First-principles data

InGaZnO4 in a low-density amorphous state at 5.53 g/cm³, Ga atom (bonded to 4 O; 3.27 Å from the defect) at an O vacancy holding one H (charge -1; as H on metal; the missing O was bonded to 1 Ga and 3 Zn; nearest metals Zn at 2.0 Å, Ga at 2.2 Å, Zn at 2.5 Å, Zn at 2.5 Å and Zn at 2.7 Å); HSE06 on r²SCAN geometries (remark: such values missed their lab check; a learned potential made the glass; it may ionize in a larger cell; metals trap two of the electrons, and in HSE06 such forms are almost never as stable as charge +1); ⁷¹Ga C_Q: 7.0 MHz
hydroxylated α-cristobalite SiO2(101) (4.9 OH/nm², single silanols), etch step (*O)3Si(OH) + H2O(g) + NH3(g) → (*O)2Si(OH)2 + *OH + NH3(g) (H2O breaking the Si-O back bond, with NH3 as the proton's relay), 1.63 nm² supercell; HSE06-D3(BJ)//r²SCAN+rVV10 (remark: r2SCAN+rVV10 missed its lab check on barriers; a better way to the gas may need less); overall Ea (max. rise from any state to a later one, incl. desorption): 1.49 eV